At the r2SCAN+rVV10 level, Ba₂RhBi₆ in P-3m1, No. 164 shows a nearest neighbours (Rh–Bi) of 2.76 Å and a nearest neighbours (Ba–Bi) of 3.67 Å.

At the r2SCAN meta-GGA level, KMoTeO₆ in P-31c, No. 163 shows a nearest neighbours (Te–O) of 1.95 Å, a nearest neighbours (Mo–O) of 1.96 Å and a nearest neighbours (K–O) of 2.81 Å.

At the r2SCAN meta-GGA level, NaFeNbSe₃ in P2₁/m, No. 11 shows a nearest neighbours (Fe–Se) of 2.40 Å, a nearest neighbours (Nb–Se) of 2.59 Å and a nearest neighbours (Na–Se) of 2.95 Å.

According to r2SCAN meta-GGA, ordered SrIn₀.₅Ga₁.₅ in Fmmm, No. 69 has a nearest neighbours (Ga–Ga) of 2.48 Å, a nearest neighbours (In–Ga) of 2.65 Å, a nearest neighbours (Sr–Ga) of 3.45 Å and a nearest neighbours (Sr–In) of 3.52 Å.

At the r2SCAN meta-GGA level, Ba3Cu4Si4 in C2/m shows a nearest neighbours (Si–Si) of 2.38 Å, a nearest neighbours (Cu–Si) of 2.42 Å and a nearest neighbours (Ba–Cu) of 3.19 Å.

According to r2SCAN meta-GGA, Ce₂UTaN₄ in P2/m, No. 10 has a nearest neighbours (Ta–N) of 2.18 Å, a nearest neighbours (U–N) of 2.32 Å and a nearest neighbours (Ce–N) of 2.49 Å.

At the r2SCAN+rVV10 level, CsLuZnS3 in Cmcm shows a nearest neighbours (Zn–S) of 2.29 Å, a nearest neighbours (Lu–S) of 2.69 Å and a nearest neighbours (Cs–S) of 3.49 Å.

According to r2SCAN meta-GGA, HfAgIn in Pmmn, No. 59 has a nearest neighbours (Ag–In) of 2.78 Å and a nearest neighbours (Hf–In) of 2.98 Å.

At the r2SCAN meta-GGA level, NaNpP₂O₇ in C2, No. 5 shows a nearest neighbours (P–O) of 1.52 Å, a nearest neighbours (Np–O) of 2.33 Å and a nearest neighbours (Na–O) of 2.39 Å.

According to r2SCAN meta-GGA, SrIrSb in Pnma, No. 62 has a nearest neighbours (Ir–Sb) of 2.71 Å and a nearest neighbours (Sr–Ir) of 3.17 Å.

At the r2SCAN meta-GGA level, RbKZnF₄ in I4mm, No. 107 shows a nearest neighbours (Zn–F) of 2.00 Å, a nearest neighbours (Rb–F) of 2.71 Å and a nearest neighbours (K–F) of 2.77 Å.

At the r2SCAN+rVV10 level, C₂₈H₂₀CoN₈O₁₂ in C2, No. 5 shows a nearest neighbours (C–H) of 1.08 Å, a nearest neighbours (O–N) of 1.22 Å, a nearest neighbours (C–O) of 1.26 Å, a nearest neighbours (C–N) of 1.32 Å, a nearest neighbours (C–C) of 1.37 Å and a nearest neighbours (Co–N) of 2.03 Å.

At the r2SCAN+rVV10 level, CsHgScBr₆ in P312, No. 149 shows a nearest neighbours (Sc–Br) of 2.66 Å, a nearest neighbours (Hg–Br) of 2.81 Å and a nearest neighbours (Cs–Br) of 3.56 Å.

According to r2SCAN meta-GGA, erbium trihydride in P-3c1, No. 165 has a nearest neighbours (Er–H) of 2.10 Å and a nearest neighbours (H–H) of 2.10 Å.

According to r2SCAN meta-GGA, double perovskite Sr₂YbRuO₆ has a nearest neighbours (Ru–O) of 1.95 Å, a nearest neighbours (Yb–O) of 2.18 Å and a nearest neighbours (Sr–O) of 2.54 Å.

At the r2SCAN meta-GGA level, Rh₂CrGe in P4/mmm, No. 123 shows a nearest neighbours (Rh–Cr) of 2.64 Å and a nearest neighbours (Rh–Ge) of 2.64 Å.